Calculated properties

At the DD-r²SCANH level, Bi2O2Se (space group I4/mmm) shows a theoretical direct band gap of 2.276 eV.

At the SOGGA11-X level, Al6N2PAs3 (space group No. 156) shows a theoretical direct band gap of 1.683 eV.

According to hybrid DFT (HSE06), In6GaPAs6 (space group No. 160) has a theoretical direct band gap of 0.290 eV.

According to DFT (r2SCAN), K2NaLiZn2Se4 (space group No. 21) (using the K2NaLiZn2Te4 cell parameters) has a theoretical direct band gap of 1.690 eV.